Q: What does r2SCAN give for LaYPS (R3m, rhombohedral)?
A: The average DOS within approximately ±0.4 eV of the Fermi level is 0.319 states/eV per atom.

Q: What does PBEsol give for Zr13V2Ni12Al3 (P1, triclinic) (small pair separation)?
A: The average DOS within approximately ±0.4 eV of the Fermi level is 0.876 states/eV per atom, the spin polarization near the Fermi level is 2.40 %, the M_tot per cell is 1.993 μB, the largest on-site spin moment is 1.782 μB and the pair association energy (negative favors association) is 0.015 eV.

Q: What does r2SCAN give for Si incorporated on the Ge sublattice (site 7 of 9) in Sn5Ge9 (Imm2, orthorhombic) (1 out of 18)?
A: The average DOS within approximately ±0.4 eV of the Fermi level is 0.069 states/eV per atom.

Q: What does HSE06 give for YSc2Hf3N6 (C2/m, monoclinic)?
A: The average DOS within approximately ±0.4 eV of the Fermi level is 0.203 states/eV per atom.

Q: What does PBEsol give for Li incorporated on the Ag sublattice in PtAg2Cu3 (Pmmm, orthorhombic) (1 out of 12)?
A: The average DOS within approximately ±0.4 eV of the Fermi level is 0.354 states/eV per atom.

Q: What does optPBE-vdW give for Li2IrBr4Cl2 (P-1)?
A: The average DOS within approximately ±0.4 eV of the Fermi level is 0.692 states/eV per atom and the ΔE_mix vs. R-3 Li2IrCl6 and R-3 Li2IrBr6 is -0.298 meV/atom.

Q: What does HSE12 give for As incorporated on the Pd sublattice in A15 V3Pd (with 25% arsenic)?
A: The average DOS within approximately ±0.4 eV of the Fermi level is 0.498 states/eV per atom.

Task: estimate the r2SCAN+rVV10 result for N substituting for O in anti-CdI2-type Ti2O (P-3m1) (25% N) (remark: doubtful: the average over energy may be far from the value at the Fermi level itself, and can even change the other way).
Answer: average DOS within approximately ±0.4 eV of the Fermi level 0.395 states/eV per atom

Task: estimate the MS-PBEl result for ScTi3AsP (Amm2, orthorhombic).
Answer: average DOS within approximately ±0.4 eV of the Fermi level 0.766 states/eV per atom

Task: estimate the PBEsol result for a neutral B interstitial in Pt5B2 (P-1) (28-atom cell).
Answer: average DOS within approximately ±0.4 eV of the Fermi level 0.343 states/eV per atom

Task: estimate the v2-sregTM result for Ru substituting for Fe in NbFeB4 (P6/mmm) (1 in 4).
Answer: average DOS within approximately ±0.4 eV of the Fermi level 0.347 states/eV per atom

Q: What does HSE06 give for Sc4CNS2 (P2/m, monoclinic)?
A: The average DOS within approximately ±0.4 eV of the Fermi level is 0.212 states/eV per atom.

Q: What does HSE06 give for Mn4GaGe (Cmcm, orthorhombic)?
A: The average DOS within approximately ±0.4 eV of the Fermi level is 0.322 states/eV per atom, the spin polarization near the Fermi level is -23.39 % and the largest on-site spin moment is 4.228 μB.

Task: estimate the PBEsol result for Hf2TaNbO8 (Cmm2, orthorhombic).
Answer: average DOS within approximately ±0.4 eV of the Fermi level 0.537 states/eV per atom

Q: What does PBEsol give for the neutral Ge vacancy (next to 6 Ni and 3 Ti) in TiNiGe (P31m, trigonal) (periodic cell with 27 atoms)?
A: The average DOS within approximately ±0.4 eV of the Fermi level is 0.757 states/eV per atom.

Q: What does HSE06 give for SrCaBi6 (P4/mmm, tetragonal)?
A: The average DOS within approximately ±0.4 eV of the Fermi level is 0.467 states/eV per atom.

Task: estimate the PBEsol result for Ta8Co3NiAl12 (R-3m, rhombohedral).
Answer: average DOS within approximately ±0.4 eV of the Fermi level 0.738 states/eV per atom and ΔE_mix vs. R-3m Ta2NiAl3 and R-3m Ta2CoAl3 1.264 meV/atom

Q: What does r2SCAN+D3(BJ) give for Zr incorporated on the Sc sublattice (site 2 of 2) in MgSc4Ag5 (P4/mmm, tetragonal) (1 out of 16)?
A: The average DOS within approximately ±0.4 eV of the Fermi level is 0.779 states/eV per atom.

Task: estimate the HSE06 result for LaRhGe2 (Cmcm, orthorhombic).
Answer: average DOS within approximately ±0.4 eV of the Fermi level 0.400 states/eV per atom

Task: estimate the N12 result for neutral interstitial H in Mg5AgSn4 (P4/mmm, tetragonal) (periodic cell with 40 atoms).
Answer: average DOS within approximately ±0.4 eV of the Fermi level 0.416 states/eV per atom

Q: What does BLYP give for Mg2YPd4Al (R-3m, rhombohedral)?
A: The average DOS within approximately ±0.4 eV of the Fermi level is 0.391 states/eV per atom.

Q: What does r2SCAN give for Pt substituting for Ru in RuB (P-6m2) (1 in 18)?
A: The average DOS within approximately ±0.4 eV of the Fermi level is 0.292 states/eV per atom.

Q: What does r2SCAN+rVV10 give for Hf incorporated on the Ca sublattice (next to 6 As and 6 Cu) in Ca3Cu2Ni2As4 (P-3m1, trigonal) (1 out of 9)?
A: The average DOS within approximately ±0.4 eV of the Fermi level is 0.406 states/eV per atom.

Task: estimate the r2SCAN result for P incorporated on the As sublattice (site 2 of 2) in Cs2Mo3As3 (P-6m2, hexagonal) (1 out of 12).
Answer: average DOS within approximately ±0.4 eV of the Fermi level 0.511 states/eV per atom